With r2SCAN meta-GGA, we obtain for Y₂RuPd(111) [Fm3̄m] an E_vac − EF of 3.23 eV.
With r2SCAN meta-GGA, we obtain for the (10-10) surface of Mg2In [P-62m] an E_vac − EF of 3.93 eV.
With r²SCAN+rVV10, we obtain for BaCuP(101̄2) [P6₃/mmc] an E_vac − EF of 2.68 eV.
With r²SCAN+rVV10, we obtain for B2 TiRu(110) [Pm3̄m] an E_vac − EF of 4.62 eV.
Calculations on Li₃Sc₄Po₈(0001) [P3̄m1] with r²SCAN+rVV10 yield an E_vac − EF of 5.63 eV.
With r2SCAN meta-GGA, we obtain for LaIrSi₂(111) [Cmcm] an E_vac − EF of 3.94 eV.
With r²SCAN+rVV10, we obtain for Ta₇Mo₂Pb(001) [P4/nmm] an E_vac − EF of 4.36 eV.
Calculations on CaCo₂Al₄Si₃(011̄2) [P3̄m1] (no spin) with r2SCAN meta-GGA yield an E_vac − EF of 4.23 eV.
Calculations on Pt₂B₂O(112) [I4/mmm] with GGA-PBE yield an E_vac − EF of 5.03 eV.
With r²SCAN+rVV10, we obtain for Heusler ScPd₂Pb(111) an E_vac − EF of 4.55 eV.
Calculations on the (011) surface of CaSb2 [P21/m] with GGA-PBE yield an E_vac − EF of 4.27 eV.
Calculations on half-Heusler LuAuPb(100) with r²SCAN+rVV10 yield an E_vac − EF of 3.80 eV.